{"formula": "tetragonal ZnGa2SiO6", "sg": "I4/m", "xc": "r2SCAN+D3(BJ)", "ΔHf [eV per atom]": -1.76}
{"formula": "WReS4", "case": "sheet", "xc": "DFT (PBEsol)", "remark": "doubtful: it includes the strain energy of another functional's geometry", "ΔHf [eV per atom]": -0.62}
{"formula": "Pb3SnTi2O9", "sg": "P4/mmm", "xc": "DFT (PBE)", "ΔHf [eV per atom]": -1.94}
{"formula": "orthorhombic Cu2ZnTiS4", "sg": "Pmn21", "xc": "DFT (PBEsol)", "ΔHf [eV per atom]": -0.77}
{"formula": "monoclinic TaVSe5", "sg": "Pm", "xc": "DFT (PBEsol)", "remark": "doubtful: it includes the strain energy of another functional's geometry", "ΔHf [eV per atom]": -0.33}
{"formula": "trigonal Ta3Nb5P8", "sg": "P3m1", "xc": "PET-OMat-S (machine-learned potential)", "ΔHf [eV per atom]": -0.96}
{"formula": "SnBi2Te4", "case": "isolated sheet", "xc": "PET-OMat-S (machine-learned potential)", "ΔHf [eV per atom]": -0.25}
{"formula": "hexagonal ThIrPb", "sg": "P-62m", "xc": "r2SCAN+rVV10", "ΔHf [eV per atom]": -0.74}
{"formula": "rhombohedral Pb2SnTiO6", "sg": "R3m", "xc": "MACE-MPA-0 (machine-learned potential)", "ΔHf [eV per atom]": -1.99}
{"formula": "tetragonal Ni2MnFe", "sg": "P4/mmm", "xc": "r2SCAN meta-GGA", "remark": "doubtful: it includes the strain energy of another functional's geometry", "ΔHf [eV per atom]": -0.14}
{"formula": "hexagonal Sc5CoSb3", "sg": "P63/mcm", "xc": "DFT-LDA", "remark": "doubtful: it includes the strain energy of another functional's geometry", "ΔHf [eV per atom]": -0.81}
{"formula": "trigonal Al2CS", "sg": "P3m1", "xc": "MACE-MPA-0 (machine-learned potential)", "ΔHf [eV per atom]": -0.55}
{"formula": "NiVO3", "sg": "Cmcm", "xc": "vdW-DF", "remark": "doubtful: it includes the strain energy of another functional's geometry", "ΔHf [eV per atom]": -1.94}
{"formula": "monoclinic CaLa2ZrO6", "sg": "P21/c", "xc": "DFT (PBE)", "remark": "doubtful: it includes the strain energy of another functional's geometry", "ΔHf [eV per atom]": -3.35}
{"formula": "Cu4S2SeTe", "sg": "R3m", "xc": "DFT (PBE)", "ΔHf [eV per atom]": -0.13}
{"formula": "monoclinic Ta6CN2", "sg": "C2/m", "xc": "DFT (PBEsol)", "ΔHf [eV per atom]": -0.87}